Calculated properties

crystal  space group  functional  calculated absorption threshold measured from the band-gap energy [eV]  photon energy at which the direct absorption coefficient reaches 10 μm⁻¹ [eV]  direct-transition absorption coefficient α(589 nm) [per μm]  ideal solar cell efficiency η (thickness L = 0.5 μm, direct absorption) [%]
C42H22N8O2  C2, #5  r2SCAN+rVV10 shifted to the HSE06 gap  0.11  2.53  0.097  20.2
O4PtSr2  Cmce, #64  r2SCAN shifted to the HSE06 gap  0.51  2.36  1.9  14.9
tetragonal tungsten trioxide  P4/ncc, #130  r2SCAN shifted to the HSE06 gap  0.36  3.01  0.00  9.9
NaAgS5  P2/c  r2SCAN+rVV10 shifted to the HSE06 gap  0.09  3.44  0.00  13.7